Calculated properties

the junction between ZnxMg1−xSe (x = 0.3125) and CdS1−xTex (x = 0.0625) on InP(001) was studied in HSE06+SOC, where its electron barrier from the first layer into the second equals -0.933 eV, its hole barrier from the first layer into the second equals -0.272 eV, its calculated first layer's gap equals 2.995 eV and its calculated second layer's gap equals 1.790 eV.